DFT results

[r2SCAN meta-GGA] RuPd3Si3Ge (Pm): ΔHf = -0.5 eV/atom
[DFT (PBEsol)] silver antimony sulfide (Pnma): ΔHf = -0.2 eV/atom; vs measured: AgSbS2 (phase not stated): formation enthalpy -103 kJ/mol (298 K, EMF)
[r2SCAN-L] Hf2Te3Se5 (Pm): ΔHf = -0.7 eV/atom
[DFT-LDA] CoTeS (P3m1), two-dimensional (2D) nanosheet, number of layers: 1 (remark: doubtful: it includes the strain energy of another functional's geometry): ΔHf = -0.3 eV/atom
[MACE-MPA-0 (machine-learned potential)] Fe4Ni3Pt (I4/mmm): ΔHf = -0.1 eV/atom
[RPA@r2SCAN] ZnCu3S4 (P-43m) (remark: doubtful: it includes the strain energy of another functional's geometry): ΔHf = -0.4 eV/atom
[WC] Mn2Rh3Ge (P-3m1) (remark: doubtful: it includes the strain energy of another functional's geometry): ΔHf = -0.4 eV/atom
[DFT-LDA] FrCs3H4O4 (P1) (remark: doubtful: it includes the strain energy of another functional's geometry): ΔHf = -1.5 eV/atom
[HSE06 hybrid DFT] MgTi3O6 (R-3): ΔHf = -3.0 eV/atom
[HSE06 hybrid DFT] HfWN (P3m1) (remark: doubtful: it includes the strain energy of another functional's geometry): ΔHf = -0.6 eV/atom
[HSE06 hybrid DFT] Ni9Ga3B2C (P-3m1): ΔHf = -0.2 eV/atom
[HSE06+D3(BJ)] ZrSnS3Se (Cm): ΔHf = -1.1 eV/atom
[DFT (PBEsol)] Au8Ag3In2 (Cmmm): ΔHf = 0.0 eV/atom
[DFT (PBEsol)] Fe5Pt5Pd2 (C2/m): ΔHf = -0.1 eV/atom
[vdW-DF-C09] V11Ir (Immm) (remark: doubtful: it includes the strain energy of another functional's geometry): ΔHf = -0.2 eV/atom
[r2SCAN meta-GGA] Ti3VC2Sb2 (P3m1): ΔHf = -0.7 eV/atom
[DFT (PBEsol)] HfPd2Ag (P4/mmm): ΔHf = -0.6 eV/atom
[HSE06 hybrid DFT] ordered Sr0.25Ca1.75NH (R3m): ΔHf = -0.8 eV/atom
[DFT (PBEsol)] Sr3Mg2Cu2As4 (P-3m1): ΔHf = -0.9 eV/atom
[HSE06 hybrid DFT] Fe13Co2Ir (P4/mmm): ΔHf = -0.2 eV/atom
[HSE06 hybrid DFT] Co3Cu2Al8 (Cmmm) (remark: doubtful: it includes the strain energy of another functional's geometry): ΔHf = -0.3 eV/atom
[r2SCAN meta-GGA] Na2CdBrCl3 (Amm2): ΔHf = -1.7 eV/atom
[DFT-LDA] potassium hexafluorostannate (P-3m1): ΔHf = -3.0 eV/atom
[HSE06 hybrid DFT] TaTi2Nb12 (I4/m): ΔHf = 0.0 eV/atom